formula  symmetry  system  functional  mean atomic volume [Å^3/atom]
CaSrBr₄  P2/m  -  MACE-MPA-0+D3(BJ) (machine-learned potential)  35
TaWC₂  P3̄m1  -  HSE06  11
Nb₂V  Cmmm  -  HSE06  16
InGa₂Sb₂  P3̄m1  -  OFR2  27
Z-phase TaCrN  P4/nmm  +0.5% biaxial strain in the (100) plane  r2SCAN-L  11
Ni₃Co  R3̄m  +1.6% biaxial strain in the (0001) plane  MACE-MPA-0 (machine-learned potential)  11
In₂Al₂AsBi₃  R3m  -  r2SCAN+SOC  33
PdSrP  I4₁md  -  HSE12  22